First-principles data

[r²SCAN ΔSCF on HSE06 geometries] Si2N2O/Si(001), O atom (bonded to 2 Si at 1.59 to 1.66 Å with an angle of 167°; 2.6 Å from the defect's centre; 0.3 Å into the amorphous Si2N2O from the interface) at an O vacancy (charge 0; 0.1 Å into the Si from the interface) in a stack (remark: atoms' shifts narrowly missed their lab check; one small model of the interface): core-level O 1s binding-energy shift (relative to the same atom without the defect) = -0.23 eV
[HSE06 ΔSCF] HfO2/SiO2 on Si(001), O atom (bonded to 3 Hf at 1.98 to 2.20 Å; 2.8 Å from the defect's centre; 4.6 Å into the amorphous HfO2 from the SiO2/HfO2 interface nearest the channel's upper face) at an O vacancy (charge 0; 3.5 Å into the amorphous HfO2 from the SiO2/HfO2 interface nearest the channel's upper face) in a stack (remark: atoms' shifts narrowly missed their lab check; one small model of the interface): core-level O 1s binding-energy shift (relative to the same atom without the defect) = -0.09 eV
[HSE06 ΔSCF] N-incorporated SiO2 on the polar surfaces of 4H-SiC, O atom (bonded to 2 Si at 1.63 to 1.64 Å with an angle of 119°; 3.6 Å from the defect's centre; 0.9 Å into the amorphous SiO2 from the interface at the Si face (0001) of 4H-SiC) at interstitial H (charge -1; 3.1 Å into the amorphous SiO2 from the interface at the Si face (0001) of 4H-SiC) in a stack (remark: atoms' shifts narrowly missed their lab check; one small model of the interface): core-level O 1s binding-energy shift (relative to the same atom without the defect) = -0.42 eV
[LAK ΔSCF on r²SCAN geometries] indium gallium oxide (amorphous, 1 In per 1 Ga), O atom (of a hydroxyl; neighbours In at 2.17 Å (which has 6 O), In at 2.40 Å (5 O), In at 2.47 Å (6 O); H at 0.972 Å; 0.97 Å from the defect) at an O vacancy holding two H (charge +2; as one H on metal and a hydroxyl; the missing O was bonded to 2 In and 1 Ga; nearest metals Ga at 1.8 Å, In at 2.3 Å, In at 2.9 Å, In at 3.7 Å and Ga at 3.7 Å) (remark: a learned potential made the glass; without the cell's charged background, about 0.2 eV higher per unit of positive charge): core-level O 1s binding-energy shift (relative to its element's mean in the defect-free film) = 1.34 eV
[PBEsol ΔSCF on r²SCAN geometries] zircon-type ZrSiO4, fluorine-vacancy pair (F_O–V_O), charge -1, atom: O with 1 Si at 1.60 Å and 2 Zr at 2.04 to 2.70 Å, 4.2 Å from the defect (remark: such values missed their lab check): core-level O 1s binding-energy shift (relative to the perfect crystal) = -0.86 eV
[HSE06 ΔSCF on r²SCAN geometries] amorphous multicomponent oxide with In, Ga and Zn cations in a mole ratio of 4:1:1, O atom (neighbours Zn at 1.95 Å (which has 4 O), Zn at 1.99 Å (4 O), In at 2.07 Å (5 O), In at 2.20 Å (6 O)), pristine, quenched model 6 (remark: not checked against measurements; a learned potential made the glass): core-level O 1s binding-energy shift (relative to its element's mean in the defect-free film) = 0.25 eV
[r²SCAN ΔSCF] amorphous multicomponent oxide with In, Ga and Zn cations in a mole ratio of 5:1:6, O atom (of a hydroxyl; neighbours Zn at 1.98 Å (which has 4 O), Zn at 2.00 Å (4 O), In at 2.20 Å (5 O); H at 1.007 Å; 1.01 Å from the defect) at interstitial H (charge +1; as a hydroxyl; nearest metals Zn at 2.4 Å, Zn at 2.4 Å, In at 2.6 Å, Ga at 2.7 Å and In at 2.9 Å) (remark: a learned potential made the glass; without the cell's charged background, about 0.2 eV higher per unit of positive charge): core-level O 1s binding-energy shift (relative to its element's mean in the defect-free film) = 2.03 eV
[PBEsol ΔSCF on HSE06 geometries] Al2O3 on Ge(001), O atom (bonded to 2 Al at 1.80 to 1.96 Å and 1 Ge at 1.89 Å; 2.1 Å from the defect's centre; 1.8 Å into the amorphous Al2O3 from the interface) at a Ge dangling bond (backed by three Ge) with added F (charge 0; 0.4 Å into the amorphous Al2O3 from the interface) in a stack (remark: atoms' shifts narrowly missed their lab check; one small model of the interface; the defect has rebonded away from its first site): core-level O 1s binding-energy shift (relative to the same atom without the defect) = 0.09 eV, initial-state part of the O 1s shift (relative to the same atom without the defect) = 0.81 eV, final-state (screening) part of the O 1s shift (relative to the same atom without the defect) = -0.72 eV